DFT results

Q: What does hybrid DFT (HSE06) give for AuCl<sub>6</sub>CuK<sub>2</sub> in I4/mmm?
A: The formation enthalpy is -1.11 eV per atom.

Q: What does DFT (r2SCAN) give for C<sub>2</sub>GaTa<sub>3</sub> in P6<sub>3</sub>/mmc?
A: The formation enthalpy is -0.66 eV per atom.

Q: What does r2SCAN+D3(BJ) give for ordered WSTe<sub>0.75</sub>Se<sub>0.25</sub> in Cm (-1.6% uniaxial strain along [010])?
A: The lattice parameter a is 27.14 Å, the b-axis lattice constant is 3.255 Å, the c lattice constant is 5.742 Å, the density ρ is 8.874 g/cc, the average nearest-neighbour interatomic distance is 2.515 Å and the d<sub>min</sub>(W–first shell) is 2.428 Å.

Task: estimate the DFT (PBEsol) result for Co<sub>4</sub>Ga<sub>3</sub>Ge in R-3m (on the lattice of Co4Ga3Sn).
Answer: v<sub>t</sub> (polycrystal) 2.498 km s⁻¹ and Debye temperature from elastic constants 360.5 K

Q: What does DFT (LDA) give for F<sub>2</sub>O in Fm-3m (remark: doubtful: it includes the strain energy of another functional's geometry)?
A: The formation enthalpy is 1.06 eV per atom.

Task: estimate the DFT (PBEsol) result for Pt<sub>3</sub>S<sub>2</sub>Se<sub>3</sub>Te in Cm (-4.5% biaxial strain in the (010) plane, other dimensions held).
Answer: mean density of states in a window of roughly ±0.2 eV centred on E<sub>F</sub> 0.251 states/eV per atom, strain energy 42.41 meV per atom and mean in-plane stress (negative in compression) -8.089 GPa

Task: estimate the MACE-MPA-0 (machine-learned potential) result for AuCoCu<sub>2</sub>In<sub>2</sub> in P-4m2.
Answer: volume 16.9 Å3/atom

Task: estimate the MS-B86bl result for Al<sub>9</sub>N<sub>2</sub>Tl<sub>3</sub> in P-3m1.
Answer: mean density of states in a window of roughly ±0.4 eV centred on E<sub>F</sub> 0.346 states/eV per atom